First-principles data

Compound & Symmetry & System & Method & Result \\
\hline
Ga$_{3}$InTe$_{3}$S & P3m1 & - & HSE06+D3 & theoretical band gap 1.30 eV \\
MgCu2SnSSe3 & Cm & - & DFT (PBEsol) & volume 22.7 Å³/atom \\
InBN2 & P-4m2 & +1.5% uniaxial strain along [001] & PBEsol on HSE06 bands with spin–orbit coupling & electron mobility at 300 K (mean over directions) 748.8 cm²/(V s); electron mobility at 300 K (along the stress) 724.4 cm²/(V s); electron mobility at 300 K (across the stress, on average) 761.0 cm²/(V s); hole mobility at 300 K (mean over directions) 75.77 cm²/(V s); hole mobility at 300 K (along the stress) 71.52 cm²/(V s); hole mobility at 300 K (across the stress, on average) 77.89 cm²/(V s) \\
silver silicide (Ag$_{5}$Si) & Amm2 & - & HSE06 hybrid DFT & volume 17.1 Å³/atom \\